{"compound": "strontium rhodium carbide (SrRh3C)", "space_group": "Pm-3m", "method": "DFT-r2SCAN", "plasma frequency [eV]": 4.02, "RMS Fermi velocity [×10⁵ m/s]": 3.79, "resistivity–mean free path product (ρλ) [×10⁻¹⁶ Ω m²]": 13.9, "transport spin polarisation [%]": -24}
{"compound": "strontium platinum iridium oxide (SrPtIrO6)", "space_group": "P312", "method": "DFT-r2SCAN", "absolute value of the spin moment μ_S at the Ir site (SOC included) [μ_B]": 0.91, "absolute value of the spin moment μ_S at the O site (SOC included) [μ_B]": 0.18}
{"compound": "magnesium platinum zinc silicide (MgPt2Zn3Si2)", "space_group": "P3m1", "method": "DFT-r2SCAN", "ρλ along the worst axis [×10⁻¹⁶ Ω m²]": 45.4}
{"compound": "C-type O9P3Rh", "method": "DFT-r2SCAN", "number of electrons in occupied 4d states per Rh atom": 7.2, "occupied Rh 4d band center relative to the valence band maximum [eV]": -1.98, "number of electrons in occupied 3p states per P atom": 1.0, "occupied P 3p band center relative to the valence band maximum [eV]": -7.05, "number of electrons in occupied 2p states per O atom": 4.8, "occupied O 2p band center relative to the valence band maximum [eV]": -4.60}
{"compound": "BaCaRhIn2 intermetallic", "space_group": "P4/mmm", "method": "DFT-r2SCAN", "reflectance at 450 nm [%]": 46, "reflectance at 550 nm [%]": 46, "reflectance at 633 nm [%]": 48, "reflectance at 650 nm [%]": 47}
{"compound": "PrNi4Cd intermetallic", "space_group": "F-43m", "method": "DFT-r2SCAN", "average Bader charge of Pr [e]": 1.38, "average Bader charge of Ni [e]": -0.37, "average Bader charge of Cd [e]": 0.11}
{"compound": "lanthanum manganese gallium oxide (LaMnGaO5)", "space_group": "Pbam", "method": "r²SCAN+U shifted to the HSE06 gap", "n_∞": 2.18, "clamped-ion dielectric permittivity ε(∞)": 4.76, "real refractive index (589 nm)": 2.27, "optical anisotropy Δn in the long-wavelength limit": 0.139, "589 nm birefringence": 0.175, "Abbe value": 17}
{"compound": "Ag2Al intermetallic", "space_group": "Cm", "method": "DFT-r2SCAN", "plasma frequency [eV]": 6.77, "RMS Fermi velocity [×10⁵ m/s]": 10.8, "resistivity–mean free path product (ρλ) [×10⁻¹⁶ Ω m²]": 12.1, "minimum unscreened plasma frequency [eV]": 6.30, "ω_p,max [eV]": 7.08, "ρλ along the most favorable axis [×10⁻¹⁶ Ω m²]": 11.2}
{"compound": "NbV3W2", "space_group": "Cmmm", "method": "DFT-r2SCAN", "volume-normalized absorption cross section of a small nanosphere in water (400–700 nm) [μm²/μm³]": 11, "volume-normalized absorption cross section of a small nanosphere in water (700–1350 nm) [μm²/μm³]": 5.1}
{"compound": "titanium germanide (Ti2Ge3)", "space_group": "Cmce", "method": "DFT-r2SCAN", "elastic tensor component C44 [GPa]": 56.7, "elastic tensor component C55 [GPa]": 66.2, "elastic tensor component C66 [GPa]": 48.7}
{"compound": "Ba5AgGa2", "space_group": "I4/mcm", "method": "DFT-r2SCAN", "volume-normalized absorption cross section of a small nanosphere in water (400–700 nm) [μm²/μm³]": 36, "volume-normalized absorption cross section of a small nanosphere in water (700–1350 nm) [μm²/μm³]": 7.4}
{"compound": "uranium rhenium carbide (U2Re2C3)", "space_group": "C2/m", "method": "DFT-r2SCAN", "shear elastic modulus [GPa]": 99.8, "E-modulus [GPa]": 250, "lateral contraction ratio ν": 0.26, "volumetric mass density [g/cm^3]": 15.1, "bulk modulus −V(∂P/∂V) [GPa]": 162, "universal anisotropy index (5G_V/G_R + K_V/K_R − 6)": 0.38}